Computed values

With r2SCAN+rVV10, we obtain for K2NdTmS4 [P2/m] an energy separation ΔE to the next valence band of 0.00 eV.
Calculations on Br6 Cs2 Cu1 Y1 [Fm3̄m] with r2SCAN+rVV10 yield an energy separation ΔE to the next valence band of 0.00 eV.
With r2SCAN+rVV10, we obtain for C₁₂H₁₂Cl₃FN₄O₃S [P1] an energy separation ΔE to the next valence band of 0.02 eV.
Calculations on C₁₄H₁₂Cl₄Sn [C2/c] with r2SCAN+rVV10 yield an energy separation ΔE to the next valence band of 0.00 eV.
With r2SCAN+rVV10, we obtain for C17H15N3O3 [Cc] an energy separation ΔE to the next valence band of 0.00 eV.
With r2SCAN+rVV10, we obtain for K2Ag2SrCl6 [C2/m] an energy separation ΔE to the next valence band of 0.09 eV.
Calculations on Ba1 La1 N1 O1 [Pmc2₁] with DFT (r2SCAN) yield an energy separation ΔE to the next valence band of 0.19 eV.
With DFT (r2SCAN), we obtain for F3 N1 Pr2 [C2/m] an energy separation ΔE to the next valence band of 0.64 eV.
Calculations on Ga2 Se1 Te2 [Imm2] with r2SCAN+rVV10 yield an energy separation ΔE to the next valence band of 0.25 eV.
Calculations on cubic spinel zinc indate with DFT (r2SCAN) yield an energy separation ΔE to the next valence band of 0.00 eV.
Calculations on Br4 In2 Pb1 [C2/m] with r2SCAN+rVV10 yield an energy separation ΔE to the next valence band of 0.97 eV.
With r2SCAN+rVV10, we obtain for H1 Na1 Sb2 Sr3 [Immm] an energy separation ΔE to the next valence band of 0.22 eV.